compound, case, functional, remark, "O 1s binding energy shift without final-state effects, relative to the O average in the defect-free film [eV]", change in the atom's initial-state O 1s binding energy on introducing the defect [eV]
low-density amorphous InGaZnO4 (5.53 g/cm³), "O atom (neighbours Ga at 1.87 Å (which has 4 O), Ga at 2.04 Å (4 O), In at 2.16 Å (4 O); 1.81 Å from the defect) at an O vacancy (charge +2; the missing O was bonded to 3 In and 1 Ga; nearest metals Ga at 2.1 Å, In at 2.3 Å, In at 2.6 Å, In at 2.6 Å and Ga at 3.3 Å)", r²SCAN, "not checked against measurements; a learned potential made the glass; includes a lasting rearrangement of the glass; without the cell's charged background, about 0.2 eV higher per unit of positive charge; with the core hole its sign may differ", 0.93, 1.19